Calculated properties

compound, symmetry, system, method, result
RhCuF₈, #44, -, LDA, magnetic moment per atom 0.2 μB per atom
GeSi₃C, #8, "(010) surface plane, thickness t = 3.5 Å", PBE, E_vac − E_CBM 4.2 eV
Ti5CP4, C2/m, "neutral Ti vacancy (site 3 of 3), 30-atom cell", PBE, electronic DOS in a window of about ±0.4 eV centered on the Fermi energy 0.457 states/eV per atom
ThHf₂O₆, #162, "neutral O monovacancy (V_O), calculated in a cell of 27 atoms", r2SCAN+D3(BJ)-ATM, calculated largest spacing between adjacent energy levels near the Fermi level 3.096 eV; calculated ε(lowest unoccupied) − ε(highest occupied) 1.430 eV